At the r²SCAN level, a neutral Cr vacancy in Ta2Cr2C3 (C2/m) (Cr-rich) shows a defect formation enthalpy ΔH_f of 2.65 eV.
At the r2SCAN with HSE06 band edges level, a vacant S site (Va_{S}) in PrHo3S6 (P21/m) (at (0.48, 0.25, 0.11), Wyckoff 2e, for the growth condition that minimizes the defect's E_f) (remark: further charges may be stable) shows a formation energy (charge +2, Fermi level at VBM) of -1.72 eV, a formation energy (charge +1, Fermi level at VBM) of -0.09 eV and a formation energy (charge 0, Fermi level at VBM) of 1.66 eV.
According to HSE06, the C–H complex (C_{Si}–H_{i}) in 4H-SiC has a donor level (0/+1) above E_v of 1.50 eV, a donor level (0/+1) below E_c of 1.64 eV, an acceptor level (−1/0) above E_v of 2.62 eV and an acceptor level (−1/0) below E_c of 0.52 eV.
According to r²SCAN, a substitutionally disordered alloy of Mn3Ni0.25Cu0.75N (Pm-3m) has a formation enthalpy of -0.33 eV/atom.